## Ag2B2TeS2Se (space group C2), (001) in-plane biaxial strain of +2.4%
r2SCAN results
remark: without LO-TO splitting
highest zone-center phonon frequency: 635 cm⁻¹

## Ca6Si2O (space group Fm-3m)
r2SCAN results
remark: without LO-TO splitting
highest zone-center phonon frequency: 372 cm⁻¹

## Ca5B3O9F (space group Cm), -1.5% uniaxial strain along [010]
PBEsol results
remark: without LO-TO splitting
highest zone-center phonon frequency: 1332 cm⁻¹

## CdInNO (space group Pmc21)
PBEsol+U+D4 results
remark: without LO-TO splitting
highest zone-center phonon frequency: 593 cm⁻¹

## LaNi2PN (space group Cmcm)
r2SCAN results
remark: without LO-TO splitting
highest zone-center phonon frequency: 491 cm⁻¹

## kesterite-type MgCu2SnSe4, applied [110]–[001] shear of +3%
PBEsol results
remark: without LO-TO splitting
highest zone-center phonon frequency: 281 cm⁻¹

## ZnTiO3 (space group Cmc21)
rigid-ion Morse (force field) results
remark: doubtful: it relaxed to a cell whose proportions differ from the given one's by over 8%; without LO-TO splitting
highest zone-center phonon frequency: 844 cm⁻¹

## SrCa4CdSe6 (space group C2/m)
HSE06 results
remark: without LO-TO splitting
highest zone-center phonon frequency: 233 cm⁻¹

## WC (space group Fm-3m)
LDA results
remark: without LO-TO splitting
highest zone-center phonon frequency: 423 cm⁻¹

## MgTi2Cr (space group P4/mmm), keeping the MgTi2Mo lattice
SevenNet-0 (machine-learned potential) results
remark: doubtful: it relaxed to a cell whose proportions differ from the given one's by over 8%; without LO-TO splitting
highest zone-center phonon frequency: 267 cm⁻¹

## La2Pd2Si (space group Immm)
PBEsol results
remark: without LO-TO splitting
highest zone-center phonon frequency: 253 cm⁻¹

## WTiN (space group C2/m)
SevenNet-0 (machine-learned potential) results
remark: without LO-TO splitting
highest zone-center phonon frequency: 571 cm⁻¹